| compound | space group | system | theory | remark | result |
|---|---|---|---|---|---|
| Ge3C | P-6m2 | - | PET-OMat-S (machine-learned potential) | - | volume 18.1 Å³/atom |
| diamond-cubic Ge | Fd-3m | (001) surface, 8.5 Å film, hydrogen-capped | PBEsol | - | electron affinity 3.60 eV |
| InGaS3 | C2/m | (001) surface plane, film thickness 14.0 Å | LDA | doubtful: it includes the strain energy of another functional's geometry | surface energy 0.90 J/m2 |
| Sn3GeO4 | I4mm | 2D form, 1-layer | rev-vdW-DF2 | doubtful | hole mass (harmonic mean over directions) 6.329 m_e |
| 2H-SnS2 | P-3m1 | sheet, 1 layer | r2SCAN+D3(BJ) | doubtful: it includes the strain energy of another functional's geometry | energy of formation -0.51 eV/atom |
| In4Te2SeS | P3m1 | bromine atom occupying a selenium lattice site, substituted fraction x = 1/4 | optB86b-vdW | doubtful | net spin moment of the cell 0.111 μB; largest spin moment on one atom 0.006 μB |
| Sn5S7Se3 | - | 2D form | HSE03 | doubtful | ionization energy 6.66 eV |
| Bi2Sb2Se3Te3 | Cm | - | SevenNet-l3i5+D3(BJ) (machine-learned potential) | - | bulk modulus 38 GPa |
| CdI2-type MgI2 | P-3m1 | 2D form, 2-layer slab | HSE06@PBE | - | electron affinity 2.40 eV |
| BiSb3S3Te3 | Cm | neutral sulfur self-interstitial, 30-atom host supercell | PBE+D3(BJ) | - | largest shift of a host atom 0.903 Å |
| Cs3ScV2O8 | P-3m1 | - | PBE | - | lattice constant a 5.974 Å; lattice constant c 8.472 Å; density 4.272 g/cm³; mean distance to the nearest neighbour 2.064 Å; mean distance from Cs to its 7 nearest neighbours 3.235 Å |
| HfMoSi | Pnma | (001) surface, 12.3 Å film | PBE | - | surface energy 2.40 J/m2 |